HfNbF6 (Fm-3m) was studied in WC (remark: doubtful: a missing or small moment may come from starting with too little spin, or none), where its N(E) within ~0.2 eV of EF equals 1.227 states/eV per atom.
Within PBEsol, NaBiS2 (R-3m) (at the lattice parameters of NaDyS2) is found to have a mean nearest-neighbour (NN) spacing of 2.795 Å and a mean distance between the bismuth site and the 6 closest atoms of 2.787 Å.
Within HSE12s, GaAlAs2 (R3m) is found to have a volume per atom of 23 Å3/atom.
When K2CdSnS4 (monoclinic) at ambient pressure is measured, the density is 3.209 g/cm³ (calculated from lattice parameters, X-ray). Within r²SCAN, K2CdSnS4 (I-42m) (P = 4.5 GPa) is found to have a lattice parameter along the a axis of 7.424 Å, a lattice constant c of 6.584 Å, a volumetric mass density of 4.005 g/cc, a mean nearest-neighbour (NN) spacing of 2.604 Å, a shortest Sn–neighbor distance in the first coordination shell of 2.401 Å and a longest Sn bond length in the first coordination shell of 2.401 Å.
InAl3P3Sb (P3m1) was studied in r²SCAN, where its volume per atom equals 24 Å3/atom.
Cs2Ca2AsBi (P4mm) was studied in vdW-DF, where its formation energy per atom equals -1.0 eV per atom.
CuPdSn8 (C222) was studied in HISS, where its N(E) within ~0.2 eV of EF equals 0.330 states/eV per atom.
Within PBEsol, Mg2HgN2 (C2/m) is found to have a calculated Eg of 0.9 eV.
Within PBE0+SOC, BiGaF6 (R-3) (under biaxial strain of +1% in the (11-20) plane, other dimensions fixed) is found to have a lowest zone-center optical phonon frequency (negative if imaginary) of 67.95 cm-1.
VTe2 (P-3m1) (+3.6% shear deformation between [1-100] and [0001]) was studied in LDA, where its magnetization M equals 0.0 μB/atom.
GeSi8C (R3m) (at 8 GPa) was studied in PBEsol (remark: without LO-TO splitting), where its highest-frequency Γ mode without LO–TO splitting equals 753 cm-1.
InGa3P3Sb (R3m) was studied in HSE06, where its calculated Eg equals 0.3 eV.
Ta2Nb2Co4Si3Ge (I-42m) was studied in HLE17, where its calculated Eg equals 0.9 eV.
CaMgC3 (Pmn2_1) was studied in TM, where its formation energy per atom equals 0.0 eV per atom.
CdHgZn3Se5 (R3m) (on the lattice of CdHgZn3S5) was studied in r²SCAN-L, where its calculated Eg equals 0.9 eV.
Within r²SCAN, Ba2SrRe2O8 (R-3m) (remark: not the ground state) is found to have a volumetric mass density of 6.614 g/cc, a mean nearest-neighbour (NN) spacing of 2.001 Å, a lattice parameter along the a axis of 5.959 Å, a lattice constant c of 21.13 Å and an average distance between Re and its 4 nearest neighbours of 1.841 Å.
W2ReS5Te (Cm) was studied in LDA, where its N(E) within ~0.4 eV of EF equals 0.364 states/eV per atom.
TaMnIrRh (Pmmm) was studied in r²SCAN (remark: doubtful: it relaxed to a cell whose proportions differ from the given one's by over 8%), where its magnetization M equals 1.0 μB/atom.
HfTi2C2 (R-3m) was studied in HSE06 (remark: doubtful: it includes the strain energy of another functional's geometry), where its formation energy per atom equals -0.9 eV per atom.
Within PBEsol, Pb5Si2C (Cmm2) (remark: without LO-TO splitting) is found to have a highest-frequency Γ mode without LO–TO splitting of 910 cm-1.
GaScSeTe2 (R-3m) was studied in LDA, where its N(E) within ~0.2 eV of EF equals 0.350 states/eV per atom.
Within SevenNet-0 (machine-learned potential), Hf2ZrCu (P4/mmm) is found to have a volume per atom of 20 Å3/atom.
Within PBEsol, CdLaY (Cmcm) (remark: without LO-TO splitting) is found to have a highest-frequency Γ mode without LO–TO splitting of 138 cm-1.
Within r²SCAN, BaSrBiBr (R-3m) is found to have a volumetric mass density of 5.023 g/cc, a mean nearest-neighbour (NN) spacing of 3.326 Å, a lattice parameter along the a axis of 5.491 Å, a lattice constant c of 39.03 Å and an average distance between Sr and its 4 nearest neighbours of 3.365 Å.